compound; space group; functional; result
BaCuO2 (barium copper oxide); I41/amd; r2SCAN+U; formation energy per atom -1.91 eV per atom
PtTiF4 (platinum titanium fluoride); P21/m; r2SCAN+U; cell volume per atom 15.4 Å3/atom